DFT results

When a (110)-oriented eta-manganese(II) nitride surface (I4/mmm) (4.0 Å film) is calculated with HSE (remark: not the ground state; doubtful: it includes the strain energy of another functional's geometry), the specific surface energy is 0.55 J/m².
When a (0001)-oriented D024 TiPt3 surface (4.5 Å film) is calculated with MEAM (force field), the specific surface energy is 2.20 J/m².
When the (100) surface of CaNi2O5 (Pmmn) (3.6 Å film) is calculated with GGA-PBEsol, the specific surface energy is 0.38 J/m².
When a (110)-oriented Ti2CoCu surface (P4mm) (4.3 Å film) is calculated with GGA-PBEsol, the specific surface energy is 1.95 J/m².
When the (10-10) surface of Cs2SrMnBr6 (P-3m1) (6.7 Å film) is calculated with PET-OMat-S (machine-learned potential), the specific surface energy is 0.05 J/m².
When a (010)-oriented Lu2ZrO5 surface (Cmcm) (10.9 Å film) is calculated with GGA-PBEsol, the specific surface energy is 1.23 J/m².
When a (100)-oriented RuRh2Pt surface (I-4m2) (3.8 Å film) is calculated with HSE03 (remark: doubtful: it includes the strain energy of another functional's geometry), the specific surface energy is 2.60 J/m².
When a (110)-oriented Au5Ag4Zn4 surface (I4/m) (7.1 Å film) is calculated with GGA-PBEsol, the specific surface energy is 1.17 J/m².
We ran MACE-MPA-0 (machine-learned potential) on a (110)-oriented ZrAg4 surface (I4/m) (18.5 Å film) and found that its specific surface energy is 0.97 J/m².
When the (10-10) surface of HfN (P63/mmc) (10.8 Å film) is calculated with vdW-DF-cx (remark: doubtful: it includes the strain energy of another functional's geometry), the specific surface energy is 2.67 J/m².
When a (010)-oriented Ag3Zn3Al2 surface (C2/m) (11.4 Å film) is calculated with HSE (remark: doubtful: it includes the strain energy of another functional's geometry), the specific surface energy is 0.71 J/m².
We ran HSE on a (11-20)-oriented SrPdSb surface (P6_3/mmc) (4.5 Å film) (remark: doubtful: it includes the strain energy of another functional's geometry) and found that its specific surface energy is 0.84 J/m².
When a (100)-oriented Sc2MoGa5 surface (I4mm) (9.2 Å film) is calculated with HSE (remark: doubtful: it includes the strain energy of another functional's geometry), the specific surface energy is 1.37 J/m².
We ran HSE on a (010)-oriented Al2AsSb surface (R-3m) (3.8 Å film) (remark: doubtful: it includes the strain energy of another functional's geometry) and found that its specific surface energy is 0.38 J/m².
We ran HSE on a (11-20)-oriented Sr2PdCuAs2 surface (P-6m2) (4.2 Å film) (remark: doubtful: it includes the strain energy of another functional's geometry) and found that its specific surface energy is 0.89 J/m².
We ran WC on a (110)-oriented Ta2AuAl surface (P4/mmm) (8.1 Å film) (remark: doubtful: it includes the strain energy of another functional's geometry) and found that its specific surface energy is 2.22 J/m².
When a (100)-oriented LaPd5Al2 surface (I4/mmm) (6.2 Å film) is calculated with HSE (remark: doubtful: it includes the strain energy of another functional's geometry), the specific surface energy is 1.36 J/m².
When a (10-10)-oriented surface of beryllium nitride (Be3N2) (P6_3/mmc) (9.8 Å film) is calculated with PET-OMat-S (machine-learned potential), the specific surface energy is 1.66 J/m².
We ran GGA-PBEsol on the (100) surface of RuO2 (P42/mnm) (8.9 Å film) and found that its specific surface energy is 1.64 J/m².
We ran GGA-PBEsol on a (001)-oriented surface of lutetium dodecaboride (LuB12) (Fm-3m) (11.1 Å film) and found that its specific surface energy is 3.95 J/m².
We ran vdW-DF-cx on the (100) surface of BaAg2SiSe2Te2 (C2) (14.7 Å film) (remark: doubtful: it includes the strain energy of another functional's geometry) and found that its specific surface energy is 0.38 J/m².
We ran MACE-MPA-0 (machine-learned potential) on a (10-10)-oriented GdPt2In surface (P6_3/mmc) (11.8 Å film) and found that its specific surface energy is 1.48 J/m².
We ran HSE on a (100)-oriented K2ThAu2Te4 surface (C2/m) (8.1 Å film) and found that its specific surface energy is 0.17 J/m².
When a (11-20)-oriented Rh3Sn4 surface (R-3m) (10.2 Å film) is calculated with HSE (remark: doubtful: it includes the strain energy of another functional's geometry), the specific surface energy is 1.20 J/m².
We ran r2SCAN+rVV10+SOC on the (10-10) surface of Pb2CdSe3 (P-3m1) (10.9 Å film) (remark: doubtful: it includes the strain energy of another functional's geometry) and found that its specific surface energy is 0.54 J/m².
We ran r²SCAN on the (11-20) surface of RbTlS (P3m1) (8.6 Å film) and found that its specific surface energy is 0.22 J/m².
When the (11-20) surface of IrRh2CoAl4 (R-3m) (4.2 Å film) is calculated with GGA-PBEsol, the specific surface energy is 2.33 J/m².
When a (100)-oriented PtPb2 surface (I4/mcm) (7.0 Å film) is calculated with r²SCAN, the specific surface energy is 0.30 J/m².
We ran LDA on a (101)-oriented MgSc3Au2 surface (P4/mmm) (13.0 Å film) (remark: doubtful: it includes the strain energy of another functional's geometry) and found that its specific surface energy is 1.48 J/m².
We ran BEEF-vdW on the (100) surface of TiCoGe (Pnma) (9.2 Å film) (remark: doubtful: it includes the strain energy of another functional's geometry) and found that its specific surface energy is 2.19 J/m².
When a (100)-oriented TiTa2Ge2 surface (P4/mbm) (13.4 Å film) is calculated with HSEsol (remark: doubtful: it includes the strain energy of another functional's geometry), the specific surface energy is 2.84 J/m².
We ran vdW-DF2 on a (110)-oriented surface of lutetium pyrogermanate (Lu2Ge2O7) (C2/m) (10.7 Å film) (remark: doubtful: it includes the strain energy of another functional's geometry) and found that its specific surface energy is 0.92 J/m².